Computed values

| Compound | Method | Remark | Electron barrier [eV] | Hole barrier [eV] |
|---|---|---|---|---|
| TiSi2(010) (Fddd)/AlSb(110) | r2SCAN+rVV10 with HSE06 band edges | this method failed a lab check: a barrier's change between two metals on one substrate | 0.957 | 0.598 |
| monolayer PdSe2 in contact with VS2 | r2SCAN+rVV10 with HSE06 band edges | this method failed a lab check: a barrier's change between two contacts, against spectra | 1.62 | 0.625 |